HfTi<sub>3</sub>O<sub>8</sub> (P2, #3) ((001) biaxial strain, ε = +2.25%) was studied in GFN1-xTB (tight binding), where its ΔE vs. the undeformed cell equals 5.644 meV atom⁻¹ and its average of the two in-plane principal stresses (tension taken as positive) equals 3.962 GPa.

Within PET-MAD-S 1.6 (machine-learned potential), Pb2CaTa3O9 (P4/mmm) (+1% biaxial strain in the (001) plane, other dimensions held) is found to have a ΔE vs. the undeformed cell of 3.638 meV atom⁻¹ and an average of the two in-plane principal stresses (tension taken as positive) of 4.360 GPa.

Within Stillinger-Weber (force field), CdZn<sub>2</sub>S<sub>3</sub> (P3m1, #156) (uniaxially strained by -2.4% along [1-100]) is found to have a ΔE vs. the undeformed cell of 3.735 meV atom⁻¹ and an axial stress under uniaxial loading (tensile positive) of -2.213 GPa.

Nb<sub>3</sub>MoO<sub>8</sub> (Cmmm, #65) ((100) biaxial strain, ε = -2%) was studied in PBEsol (remark: doubtful), where its ΔE vs. the undeformed cell equals 19.28 meV atom⁻¹ and its average of the two in-plane principal stresses (tension taken as positive) equals -13.68 GPa.

Within SevenNet-l3i5 (machine-learned potential), InGaAlN<sub>3</sub> (P3m1, #156) (uniaxially strained by +2.4% along [11-20]) is found to have a ΔE vs. the undeformed cell of 4.532 meV atom⁻¹ and an axial stress under uniaxial loading (tensile positive) of 4.720 GPa.

Within PET-OMAD-S (machine-learned potential), alpha-quartz SiO<sub>2</sub> (P3<sub>2</sub>21, #154) (+2% (0001) biaxial strain, out-of-plane dimension fixed) is found to have a ΔE vs. the undeformed cell of 2.697 meV atom⁻¹ and an average of the two in-plane principal stresses (tension taken as positive) of 1.575 GPa.

Within GFN1-xTB (tight binding), GeSi<sub>3</sub> (P-4m2, #115) (+2% (100) biaxial strain, out-of-plane dimension fixed) is found to have a ΔE vs. the undeformed cell of 10.12 meV atom⁻¹ and an average of the two in-plane principal stresses (tension taken as positive) of 3.369 GPa.

Within PET-OMAD-S (machine-learned potential), VCoSi (Pnma) (+3% biaxial strain in the (001) plane, other dimensions held) is found to have a ΔE vs. the undeformed cell of 29.23 meV atom⁻¹ and an average of the two in-plane principal stresses (tension taken as positive) of 12.49 GPa.

TaNbO<sub>5</sub> (Pm, #6) (uniaxially strained by -1% along [001]) was studied in PBEsol, where its ΔE vs. the undeformed cell equals 0.596 meV atom⁻¹ and its axial stress under uniaxial loading (tensile positive) equals -1.162 GPa.

Within PBEsol, Pb<sub>4</sub>Zr<sub>2</sub>Sb<sub>2</sub>O<sub>13</sub> (Imm2, #44) (uniaxially strained by -1.2% along [100]) is found to have a ΔE vs. the undeformed cell of 1.375 meV atom⁻¹ and an axial stress under uniaxial loading (tensile positive) of -2.331 GPa.

Within MACE-MPA-0 (machine-learned potential), stibiocolumbite (SbNbO<sub>4</sub>) ((001) biaxial strain, ε = -1%) is found to have a ΔE vs. the undeformed cell of 1.192 meV atom⁻¹ and an average of the two in-plane principal stresses (tension taken as positive) of -1.333 GPa.

Within r2SCAN, LaCu2Sn2 (P4/nmm) (+4.5% uniaxial strain along [001], other dimensions held) is found to have a ΔE vs. the undeformed cell of 15.20 meV atom⁻¹ and an axial stress under uniaxial loading (tensile positive) of 5.065 GPa.

Within PET-OMAD-S (machine-learned potential), wurtzite GaP (P63mc) (+1.5% uniaxial strain along [1-100], other dimensions held) is found to have a ΔE vs. the undeformed cell of 1.968 meV atom⁻¹ and an axial stress under uniaxial loading (tensile positive) of 2.056 GPa.

Ag<sub>2</sub>BiO<sub>3</sub> (Pc, #7) (applied [100]–[010] shear of +1.12%) was studied in MACE-MPA-0 (machine-learned potential), where its ΔE vs. the undeformed cell equals 0.088 meV atom⁻¹ and its shear component of the stress tensor equals 0.159 GPa.

CuAu-type InGaAs<sub>2</sub> (+1.5% (001) biaxial strain, out-of-plane dimension fixed) was studied in revPBE, where its ΔE vs. the undeformed cell equals 3.934 meV atom⁻¹ and its average of the two in-plane principal stresses (tension taken as positive) equals 1.618 GPa.

Within PET-OMat-S (machine-learned potential), Hf2Ti2C3N (R-3m) (+2% biaxial strain in the (0001) plane, other dimensions held) is found to have a ΔE vs. the undeformed cell of 15.75 meV atom⁻¹ and an average of the two in-plane principal stresses (tension taken as positive) of 10.84 GPa.

GeSiO<sub>4</sub> (Cmmm, #65) (uniaxially strained by +3% along [010]) was studied in PBEsol, where its ΔE vs. the undeformed cell equals 10.25 meV atom⁻¹ and its axial stress under uniaxial loading (tensile positive) equals 12.62 GPa.

Mg7ZnO8 (P2/m) (+1.5% biaxial strain in the (010) plane) was studied in PBE, where its ΔE vs. the undeformed cell equals 4.408 meV atom⁻¹ and its average of the two in-plane principal stresses (tension taken as positive) equals 5.067 GPa.

SnGeO<sub>4</sub> (P2/c, #13) (-3.6% (100) biaxial strain, out-of-plane dimension fixed) was studied in rigid-ion Morse (force field), where its ΔE vs. the undeformed cell equals 52.35 meV atom⁻¹ and its average of the two in-plane principal stresses (tension taken as positive) equals -24.01 GPa.

Within EAM (force field), Ni<sub>5</sub>CuAl<sub>6</sub> (Cmmm, #65) (applied [001]–[100] shear of +1.2%) is found to have a ΔE vs. the undeformed cell of 0.381 meV atom⁻¹ and a shear component of the stress tensor of 0.760 GPa.

Within rigid-ion Morse (force field), BaSrTi<sub>2</sub>O<sub>6</sub> (P4/mmm, #123) (uniaxially strained by -3% along [001]) is found to have a ΔE vs. the undeformed cell of 5.798 meV atom⁻¹ and an axial stress under uniaxial loading (tensile positive) of -5.105 GPa.

Mo<sub>4</sub>STe<sub>7</sub> (Pm, #6) (applied [100]–[001] shear of +3.6%) was studied in rev-vdW-DF2, where its ΔE vs. the undeformed cell equals 1.843 meV atom⁻¹ and its shear component of the stress tensor equals 0.663 GPa.

InGaAlAs<sub>3</sub> (P3m1, #156) (under uniaxial strain of +1.5% in the [11-20] direction, other dimensions fixed) was studied in GFN1-xTB (tight binding), where its ΔE vs. the undeformed cell equals 1.532 meV atom⁻¹ and its axial stress under uniaxial loading (tensile positive) equals 1.363 GPa.

Within LDA, Mg3SeTe2 (Imm2) (+3% uniaxial strain along [100], other dimensions held) is found to have a ΔE vs. the undeformed cell of 5.099 meV atom⁻¹ and an axial stress under uniaxial loading (tensile positive) of 1.714 GPa.